Calculated properties

DFT (r2SCAN) gives monoclinic Hf<sub>2</sub>Zr<sub>3</sub>N<sub>4</sub> (C2/m, No. 12) a r2SCAN resistivity of a square wire of width 8 nm at 300 K of 50.8 μΩ·cm.
DFT (r2SCAN) gives the (101) surface plane of tetragonal MoGeSi (I4mm, No. 107) a surface energy of 1.96 J m⁻².
HSE06 with spin-orbit coupling where it matters gives orthorhombic C<sub>4</sub>N<sub>6</sub> (Cmce, No. 64) an electron effective mass m* of 3.54 m_e.
In the lab, Sb2AsS2 (C2/m) shows a density of 5.21 g/cm³ (paakkonenite). r2SCAN+rVV10 predicts that monoclinic Sb<sub>2</sub>AsS<sub>2</sub> (C2/m, No. 12) has a volumetric mass density of 5.18 g/cc, an energy above the convex hull of competing phases of -9 meV per atom and an energy of cohesion of 3.19 eV/atom.
DFT (r2SCAN) predicts that tetragonal BaLa<sub>2</sub>PdO<sub>5</sub> (P4/mbm, No. 127) has a theoretical bandgap energy of 2.80 eV.
DFT (PBEsol) gives the (11-20) surface plane of rhombohedral Bi<sub>6</sub>IrO<sub>12</sub> (R-3, No. 148) a surface energy of 0.35 J m⁻².
DFT (r2SCAN) predicts that orthorhombic strontium orthostannate (Pbam, No. 55) has a net magnetization of 0.00 μ_B/atom.
r2SCAN+rVV10 predicts that NaCd4O5 (Immm) has a shear modulus of elasticity of 49 GPa and a Young's modulus (Y) of 130 GPa.
r2SCAN, on the structure from HSE06 gives monoclinic Sr<sub>4</sub>Cu<sub>2</sub>O<sub>7</sub> (P2<sub>1</sub>/c, No. 14) an electronic contribution to the dielectric constant (r2SCAN) of 5.92.
r2SCAN+U, quasi-harmonic to first order gives triclinic CaV<sub>3</sub>O<sub>8</sub> (P-1, No. 2) an average linear thermal expansion coefficient at 300 K (r2SCAN+U) of 6.2 ppm/°C, a r2SCAN+U mean CLTE, 300 K to 1000 K of 7.4 ppm/°C, an average Grüneisen parameter at 300 K (r2SCAN+U) of 0.568 and an isochoric thermal pressure coefficient γ<sub>V</sub> at 300 K from r2SCAN with a Hubbard U correction of 1.36 MPa/K.
DFT (r2SCAN) gives Mg3ZrIr4 (P4/mmm) a formation enthalpy of -0.61 eV/atom.
r2SCAN+rVV10 gives the (111) surface plane of monoclinic LiLuW<sub>2</sub>O<sub>8</sub> (P2/c, No. 13) a surface energy of 0.83 J m⁻².
Experimentally, PtGe2 (Pnnm) has a resistivity of 28.2 μΩ cm. the Boltzmann equation for a metal (on r2SCAN's electron-phonon coupling, with PBEsol's spin-orbit correction) gives orthorhombic platinum digermanide (Pnnm, No. 58) an electronic mean free path ℓ at T = 300 K from r²SCAN, with any spin–orbit coupling correction included of 6.9 nm, an electron-phonon resistivity ρ<sub>e</sub>-ph at T = 300 K of 31.24 μΩ·cm, a r2SCAN resistivity of a square wire of width 8 nm at 300 K, including any spin-orbit correction of 35.3 μΩ·cm, an electron Drude lifetime τ<sub>D</sub> at T = 300 K from r2SCAN, with spin–orbit correction if any of 10.1 fs, a r2SCAN electrical resistivity anisotropy ratio (max/min, including any SOC correction) of 2.26 and an electrical resistivity due to phonon scattering at 300 K in the direction of highest conductivity (r²SCAN plus any spin-orbit coupling correction) of 21.14 μΩ·cm.
DFT (r2SCAN) predicts that ScMn6Sn6 (P6/mmm) has a compression modulus of 65 GPa.
Meep, on PBEsol predicts that hexagonal DyAuIn (P-62m, No. 189) (gap: HSE06, wavelength: 193, period: 100, width: 30, height: 150) has a polarization extinction ratio (PER) of the wire grid at 193 nm of 14.1 dB and a wire-grid polarizer transmittance at 193 nm of 26 %.
phonons alone in PBEsol, with the spins held in order, at 300 K gives orthorhombic VMn<sub>2</sub>B<sub>4</sub> (Immm, No. 71) a mean free path of conduction electrons at 300 K limited by lattice vibrations alone of 8.3 nm and an electron-phonon resistivity ρ<sub>e</sub>-ph at T = 300 K of 16.25 μΩ·cm.
DFT (r2SCAN) predicts that monoclinic CaBi<sub>4</sub>O<sub>9</sub> (P2/c, No. 13) has a compression modulus of 82 GPa.
DFT (r2SCAN) predicts that La2PdCu3 (Fmmm) has a compression modulus of 77 GPa.
DFT (r2SCAN) predicts that tetragonal Mo<sub>7</sub>Tc (P4/mmm, No. 123) has a compression modulus of 277 GPa.
r2SCAN+rVV10 predicts that the (01-12) surface plane of rhombohedral In<sub>3</sub>Te<sub>2</sub> (R-3m, No. 166) has a WF of 4.26 eV.
r2SCAN, intrinsic part, bands filled at 300 K gives rhombohedral NaSn<sub>2</sub>As<sub>2</sub> (R-3m, No. 166) a r²SCAN intrinsic SHC for a spin current polarized along its flow direction of 6 ħ/e S/cm and a σ<sub>SH</sub> (r2SCAN) of 16 ħ/e S/cm.
r2SCAN with independent particles and HSE06's gap predicts that tetragonal ZnGa<sub>2</sub>GeN<sub>4</sub> (I-42m, No. 121) has a constringence of 22.6, a polarization anisotropy of the absorption onset of 0.08 eV, an electronic contribution to the relative permittivity at the independent-particle level of 4.96, a maximum theoretical power conversion efficiency (PCE) of a solar absorber layer 500 nm thick of 2.7 % and an optical absorption coefficient α at 589 nm of 0.00 per μm.
DFT (r2SCAN) predicts that hexagonal perovskite Ba<sub>5</sub>Ta<sub>4</sub>O<sub>15</sub> has a lattice thermal conductivity κ<sub>a</sub> at 300 K from r2SCAN BTE calculations of 3.87 W/(m·K), a BTE-calculated b-direction phonon thermal conductivity κ<sub>ph</sub> at 300 K in r2SCAN of 3.87 W/(m·K), a c-axis κ<sub>lat</sub> at 300 K from first-principles Boltzmann transport (r²SCAN) of 2.41 W/(m·K), a κ-weighted median phonon MFP (r2SCAN, BTE, 300 K) of 13.5 nm, an average LTC at 300 K excluding isotope scattering, from r2SCAN Boltzmann transport calculations of 3.39 W/(m·K) and a four-phonon contribution to the total scattering rate of heat-carrying phonons at 300 K (BTE, r2SCAN) of 7.7 %.
hybrid DFT (HSE06) predicts that orthorhombic MgZn<sub>2</sub>Te<sub>3</sub> (Imm2, No. 44) has a theoretical bandgap energy of 2.49 eV.
hybrid DFT (HSE06) gives cubic Sr<sub>4</sub>SiP<sub>4</sub> (P-43n, No. 218) a theoretical smallest direct band-gap energy E<sub>g</sub>,dir of 2.00 eV and a theoretical E<sub>g</sub> (with SOC) of 1.98 eV.
DFT (r2SCAN) gives the (012) surface plane of orthorhombic DyTaN<sub>2</sub> (Pnma, No. 62) a surface energy of 1.95 J m⁻².
r2SCAN+rVV10 predicts that tetragonal Ba<sub>2</sub>PrPt (P4/nmm, No. 129) has an average volume per atom of 44.5 Å³/atom.
ensemble Monte Carlo (on r2SCAN's valleys corrected by HSE06) gives Mg2CdO3 (P-3m1) a peak electron drift velocity of 2.205 10⁷ cm/s, a field required for 90% of maximum electron velocity of 380 kV/cm, a Monte Carlo electron mobility along the field of 290 cm²/(V s), a mean electron energy ⟨E⟩ (F = 100 kV/cm) of 0.057 eV, a mean electron velocity over the first 50 nm of travel (E = 100 kV/cm) of 1.18 10⁷ cm/s and an electron drift velocity v<sub>d</sub> at E = 100 kV/cm of 1.24 10⁷ cm/s.
isotropic Eliashberg theory in r2SCAN gives orthorhombic Y<sub>3</sub>As<sub>2</sub>Se (Immm, No. 71) an isotropic Eliashberg T<sub>c</sub> (r2SCAN, SOC-corrected where applicable) of 0.0 K.
r2SCAN+rVV10 predicts that orthorhombic Sc<sub>2</sub>TaCo<sub>3</sub> (Cmmm, No. 65) has a volumetric mass density of 8.27 g/cc, an energy above the convex hull of competing phases of -10 meV per atom, an energy of cohesion of 5.59 eV/atom and a density of states at the Fermi level of 0.33 per eV per atom.
ensemble Monte Carlo (on r2SCAN's valleys corrected by HSE06) gives orthorhombic Sr<sub>2</sub>CdAs<sub>2</sub> (Cmc2<sub>1</sub>, No. 36) a drop in electron drift velocity from its peak to its value at twice the peak field of 34 %, a peak electron drift velocity of 1.39 10⁷ cm/s, a field required for 90% of maximum electron velocity of 16 kV/cm, a Monte Carlo electron mobility along the field of 870 cm²/(V s), a field E<sub>p</sub> at the maximum of the electron velocity-field characteristic of 22 kV/cm and a mean electron energy ⟨E⟩ (F = 100 kV/cm) of 0.625 eV.
r2SCANh gives tetragonal Sr<sub>4</sub>As<sub>2</sub>O (I4/mmm, No. 139) a theoretical bandgap energy of 2.02 eV.